Simulation summary

WTaSi4 [C2/m], Si_W×, relative to the pure elements, supercell of 36 atoms by MACE-MPA-0 (machine-learned potential) -> ΔEf 3.67 eV
VGe3 [Pm-3n], v_V×, in the germanium-rich limit, using a cell of 32 atoms by PET-OMat-S (machine-learned potential) -> ΔEf 1.48 eV